When GeWS₂Se₂ (P-3m1) is calculated with TM, the density of states within about 0.2 eV of the Fermi level is 0.214 states/eV per atom. We ran PET-OMat-S (machine-learned potential) on Sc₄Zr₂Al₂SiC (I4/mmm) and found that its volume is 21.1 Å³ per atom. When CsMnFeCl₆ (P-31m) is calculated with SOGGA, the magnetic moment is 1.01 μB per atom. When monoclinic CdSiO₃ (ε_[010] = +2%, uniaxial) is calculated with DFT (PBEsol), the lowest optical phonon at the zone centre (negative if imaginary) is 34.75 cm⁻¹, the mean electronic relative permittivity is 3.426 and the long-wavelength refractive index (mean over directions) is 1.851. Measurements on unstrained CdSiO3 (orthorhombic) find a refractive index of 1.739 (at 589 nm). We ran DFT (PBEsol) on InCo₄NiSe₈ (F-43m) and found that its density of states within about 0.4 eV of the Fermi level is 0.556 states/eV per atom, its shear modulus (Hill average) is 27.14 GPa, its Young's modulus (Hill average) is 74.87 GPa, its elastic constant C11 is 150.5 GPa, its elastic constant C12 is 79.98 GPa and its elastic constant C44 is 22.77 GPa. We ran DFT (PBEsol) on TaCo₂ (Fd-3m) (ε_[111] = -1.5%, uniaxial) and found that its magnetic moment is 0.19 μB per atom. We ran r2SCAN meta-GGA on NiCrSb₂ (P6₃/mmc) (remark: not the ground state) and found that its density of states within about 0.2 eV of the Fermi level is 0.553 states/eV per atom, its spin polarisation near the Fermi level is 9.19 %, its shear modulus (Hill average) is 33.67 GPa, its Young's modulus (Hill average) is 87.06 GPa, its elastic constant C11 is 104.7 GPa and its elastic constant C12 is 43.68 GPa. We ran DFT (PBEsol) on Pt₆AlIn (P4/mmm) (ordered, space group P4/mmm, 67% unlike pairs) and found that its volume is 15.2 Å³ per atom. We ran r2SCAN meta-GGA on CaSnS3 (Pm-3m) (at 12 GPa) and found that its Poisson's ratio (Hill average) is 0.335, its longitudinal speed of sound in a polycrystal is 6.645 km/s, its transverse speed of sound in a polycrystal is 3.313 km/s and its elastic Debye temperature is 398.8 K. When W2Co3PtNi2 (Pmm2) is calculated with PET-OMat-S (machine-learned potential), the volume is 12.5 Å³ per atom. When TiVPtS6 (Cm) is calculated with HSE06+D3(BJ), the largest spin moment on one atom is 1.176 μB. We ran PET-OMAD-S (machine-learned potential) on CdGePAs (Cc) and found that its volume is 23.5 Å³ per atom. When LaCrB₄ (Cmmm) is calculated with r2SCAN meta-GGA, the volume is 11.0 Å³ per atom. We ran DFT (PBEsol) on Ge3Si (P21/m) (-1% biaxial strain in the (001) plane) and found that its energy relative to the unstrained cell is 2.393 meV/atom and its mean in-plane stress, positive in tension is -1.782 GPa. When HfSn3S7Se (R3m) (-2.4% biaxial strain in the (0001) plane) is calculated with TASK, the electron effective mass is 0.41 electron masses. When Hf₃S₄SeTe (P3m1) is calculated with HSE06+D3(BJ) (remark: doubtful: it includes the strain energy of another functional's geometry), the formation energy is -1.64 eV per atom. We ran r²SCAN+rVV10 on SrCaPd₂Al₆ (Amm2) and found that its density of states within about 0.2 eV of the Fermi level is 0.386 states/eV per atom. We ran DFT (PBEsol) on NaC9H7O7 (P-1) (-1% uniaxial strain along [001]) (remark: without LO-TO splitting) and found that its highest zone-center phonon is 3357 cm⁻¹. When Ga₃PBiSb (P3m1) is calculated with DFT (PBEsol), the density of states within about 0.2 eV of the Fermi level is 0.108 states/eV per atom. We ran EAM (force field) on Au₉CuNi₂ (Cmmm) and found that its bulk modulus is 153 GPa. When CaLaCuSSe2 (Cmcm) is calculated with DFT (PBEsol), the electron effective mass is 1.02 electron masses. We ran r2SCAN meta-GGA on Ge₂HgS₂Te (P-3m1) (under 1.5 GPa) and found that its density of states within about 0.2 eV of the Fermi level is 0.160 states/eV per atom. When In₂CO (R-3m) (under biaxial strain of -0.8% in the (0001) plane) is calculated with r2SCAN meta-GGA, the strain normal to the (0001) plane is 0.500 %. When AgBC₄PN₃ (R3m) (ε_[11-20] = +2.4%, uniaxial) is calculated with r2SCAN meta-GGA, the volume is 20.3 Å³ per atom.